r²SCAN run on Ru3As10P2 in P-1 finished: volume per atom = 18.5 Å3/atom